DFT results

## Ba2Cu(BO3)2 (C2/m), (100) surface, ending in Ba over O, from the bulk band edges
HSE06 results
electron affinity: 0.61 eV